With r2SCAN on r2SCAN+rVV10 geometries, we obtain for a Cl atom (bonded to 3 Hf of the surface) of the adsorbed product of the step HfCl3* → HfCl2* + Cl* (earlier: HfCl4 dissociates at its bond to Cl) on pristine monoclinic HfO₂(1̄11) (adsorbed at an areal density of 0.76/nm²) (remark: the product may have lower forms) a ground-state Bader charge of Cl of -0.68 e, a Bader charge on Cl in the core-hole state, including the charge of the hole of 0.03 e and an adsorbate Bader electron gain in the core-hole state (overstates charge transfer) of 0.23. Calculations on a Cl atom (bonded to Mo, and to Ru of the surface; one of 2 alike) of intact adsorbed MoCl5 on 0.25 ML O(hcp)/Ru(0001)-(2×2) (adsorbed at an areal density of 0.99/nm²) with r2SCAN on r2SCAN+rVV10 geometries (remark: at best metastable, as a reacted form is lower) yield a ground-state Bader charge of Cl of -0.50 e, a Bader charge on Cl in the core-hole state, including the charge of the hole of 0.01 e and an adsorbate Bader electron gain in the core-hole state (overstates charge transfer) of 0.65.